Task: estimate the DFT (PBEsol) result for InAgKCsCl6 [No. 129].
Answer: density ρ 3.675 g cm⁻³, average nearest-neighbor distance 2.750 Å, a 7.299 Å and cell parameter along the c axis 10.30 Å

Q: What does PET-OMAD-S (machine-learned potential) give for In2Au [No. 164] (remark: without LO-TO splitting)?
A: The ω_max(Γ) is 148 1/cm.

Q: What does HSEsol give for Bi2O2Se [I4/mmm] (-0.75% uniaxial strain along [001])?
A: The calculated lowest direct band-gap energy E_dir is 1.994 eV.

Q: What does DFT (PBEsol) give for a 2D form of KI?
A: The CBM depth below vacuum is 1.69 eV.

Task: estimate the rev-vdW-DF2 result for TaWN2 [Pmm2] (+3% biaxial strain in the (100) plane, other dimensions held).
Answer: electronic DOS in a window of about ±0.2 eV centered on the Fermi energy 0.431 states/eV per atom, Fermi velocity averaged over the Fermi surface 4.639 10⁵ m/s, strain-induced change in total energy 46.46 meV atom⁻¹ and mean in-plane stress σ_∥ (positive = tensile) 21.87 GPa

Task: estimate the DFT (PBEsol) result for Ni2PAs [No. 38] (39% unlike-species pairs, Amm2 ordering).
Answer: a 4.908 Å, lattice parameter b 3.495 Å, cell parameter along the c axis 18.21 Å, density ρ 7.121 g cm⁻³ and average nearest-neighbor distance 2.319 Å

Task: estimate the DFT (PBEsol) result for Zn3MgSe4 [No. 6].
Answer: average electron effective mass 0.11 mₑ

Task: estimate the DFT-LDA result for SnPb4Se5 [No. 166] ((0001) in-plane biaxial strain of -0.5%).
Answer: calculated bandgap 0.00 eV

Task: estimate the DFT (PBE) result for Ti2CaBaO6 [No. 123] (under 3 GPa).
Answer: average volume per atom 12.2 A^3/atom

Q: What does HSE06@PBE give for CaCl2 [No. 225]?
A: The calculated lowest direct band-gap energy E_dir is 6.412 eV.
Experiment gives CaCl2 (Pnnm) a band gap of 10.5 eV (single crystal, XPS and quantum yield).

Q: What does AM05 give for Sc3YO6 [No. 146] ((11-20) in-plane biaxial strain of +4.5%)?
A: The calculated lowest direct band-gap energy E_dir is 4.052 eV.

Task: estimate the GFN1-xTB (tight binding) result for NbW2TiS8 [No. 156] (under biaxial strain of +2% in the (0001) plane, other dimensions fixed).
Answer: electronic DOS in a window of about ±0.4 eV centered on the Fermi energy 0.497 states/eV per atom, strain-induced change in total energy 8.457 meV atom⁻¹ and mean in-plane stress σ_∥ (positive = tensile) 3.722 GPa

Q: What does PBE+D3(BJ) give for VWS2Se2 [No. 156] ((0001) in-plane biaxial strain of +2%)?
A: The electronic DOS in a window of about ±0.2 eV centered on the Fermi energy is 0.298 states/eV per atom, the degree of spin polarisation around E_F is -49.73 %, the largest atomic spin magnetic moment is 0.754 μ_B, the strain-induced change in total energy is 10.21 meV atom⁻¹ and the mean in-plane stress σ_∥ (positive = tensile) is 4.414 GPa.

Task: estimate the DFT (PBE) result for Al4BaSi3 [No. 123].
Answer: electronic DOS in a window of about ±0.2 eV centered on the Fermi energy 0.387 states/eV per atom, Hill shear modulus 15.32 GPa, polycrystalline Young's modulus (Hill) 41.32 GPa, elastic stiffness coefficient c11 71.39 GPa, elastic stiffness coefficient c12 34.22 GPa and elastic stiffness coefficient c13 35.09 GPa

Task: estimate the PET-OMAD-S (machine-learned potential) result for AlGa2InSb4 [No. 25] ((001) in-plane biaxial strain of -2.4%).
Answer: strain-induced change in total energy 7.297 meV atom⁻¹ and mean in-plane stress σ_∥ (positive = tensile) -1.650 GPa

Q: What does DFT-LDA give for GaB2P3 [No. 119] (remark: doubtful: the gap is so narrow that the bands may be inverted)?
A: The average electron effective mass is 0.33 mₑ.